Formula, Case, Functional, Remark, "E_t − E_v (+7/+5), a-In2O3 [eV]", "E_t − E_v (+5/+4), a-In2O3 [eV]"
C_O-H complex near the a-HfO2/a-In2O3 interface, "6.4 Å deep in a-In2O3, measured from interface 1", HISS, one site in one model; one charge is only metastable; includes a wider rearrangement of the stack; an unsure charge correction; the same calculation in HSE06 missed its lab check, 3.80, 7.65